compound & space group & case & functional & volume [Å^3/atom] \\
\hline
V$_4$InC$_2$As & No. 187 & - & r2SCAN meta-GGA & 12.5 \\
Cu$_{12}$Ga$_3$Ge & No. 42 & +1% biaxial strain in the (100) plane & MACE-MPA-0 (machine-learned potential) & 12.8 \\